Calculated properties

Calculations on a Ga atom (bonded to 4 O at 1.81 to 1.95 Å) in a-InGaZnO₄ at a low density of 5.24 g/cm³ (undefected host, quenched structure no. 6) with r2SCAN meta-GGA (remark: such values missed their lab check; a learned potential made the glass) yield a C_Q (e²qQ/h) of ⁷¹Ga of 23.6 MHz and an electric field gradient asymmetry parameter of 0.79.